PBEsol gives Cs2MoOF5 [I4mm, tetragonal] a C44 of 5.27 GPa, a max. atomic spin moment ms of 0.505 μ_B, an isotropic Poisson ratio (VRH) of 0.333, a polycrystalline longitudinal sound velocity of 2.292 km s⁻¹, a transverse acoustic velocity vT in polycrystalline form of 1.148 km s⁻¹ and a Debye temperature from elastic constants of 139.3 K.
PET-MAD-S 1.6 (machine-learned potential) gives MgBeSn2As4 [I-4, tetragonal] a C44 of 41.47 GPa, an isotropic Poisson ratio (VRH) of 0.269, a polycrystalline longitudinal sound velocity of 4.552 km s⁻¹, a transverse acoustic velocity vT in polycrystalline form of 2.558 km s⁻¹ and a Debye temperature from elastic constants of 290.2 K.
PET-OMat-S (machine-learned potential) gives Sc3Ru2Ir [P-3m1, trigonal] a C44 of 69.15 GPa, an isotropic Poisson ratio (VRH) of 0.325, a polycrystalline longitudinal sound velocity of 5.091 km s⁻¹, a transverse acoustic velocity vT in polycrystalline form of 2.595 km s⁻¹ and a Debye temperature from elastic constants of 339.4 K.
MACE-MPA-0 (machine-learned potential) gives Y2Co3Rh [R-3m, rhombohedral] (remark: not the ground state) a C44 of 37.98 GPa, a maximum zone-centre phonon frequency ω_max of the modelled cell of 232.2 cm-1, an isotropic Poisson ratio (VRH) of 0.357, a polycrystalline longitudinal sound velocity of 4.496 km s⁻¹, a transverse acoustic velocity vT in polycrystalline form of 2.119 km s⁻¹ and a Debye temperature from elastic constants of 280.6 K.
PBEsol predicts that ScZrRuFe [F-43m] has a C44 of 58.87 GPa, an isotropic Poisson ratio (VRH) of 0.307, a polycrystalline longitudinal sound velocity of 5.837 km s⁻¹, a transverse acoustic velocity vT in polycrystalline form of 3.081 km s⁻¹ and a Debye temperature from elastic constants of 410.1 K.
PBEsol predicts that LiYS2 [I41/amd] has a C44 of 31.48 GPa, an isotropic Poisson ratio (VRH) of 0.233, a polycrystalline longitudinal sound velocity of 5.753 km s⁻¹, a transverse acoustic velocity vT in polycrystalline form of 3.394 km s⁻¹ and a Debye temperature from elastic constants of 413.8 K.
MACE-MPA-0 (machine-learned potential) predicts that Y4Cu3AgSe8 [P3m1, trigonal] has a C44 of 15.80 GPa, a maximum zone-centre phonon frequency ω_max of the modelled cell of 217.8 cm-1, an enthalpy of mixing ΔH_mix from the P3m1 end members YCuSe2 and YAgSe2 of 6.748 meV per atom, an isotropic Poisson ratio (VRH) of 0.328, a polycrystalline longitudinal sound velocity of 4.068 km s⁻¹ and a transverse acoustic velocity vT in polycrystalline form of 2.058 km s⁻¹.
PBEsol gives PbTe (lead telluride) [P63/mmc, hexagonal] a C44 of 39.03 GPa, an isotropic Poisson ratio (VRH) of 0.298, a polycrystalline longitudinal sound velocity of 2.907 km s⁻¹, a transverse acoustic velocity vT in polycrystalline form of 1.558 km s⁻¹ and a Debye temperature from elastic constants of 160.4 K. As measured, PbTe (Fm-3m) has a Poisson's ratio of 0.26. As measured, PbTe (NaCl type, Fm-3m) has a transverse speed of sound of 1600 m/s. As measured, PbTe (cubic, Fm-3m) has a Debye temperature of 125 K (single crystal). As measured, PbTe (rock-salt, Fm-3m) has a longitudinal speed of sound of 2910 m/s, or 2.91 km/s (ultrasonic).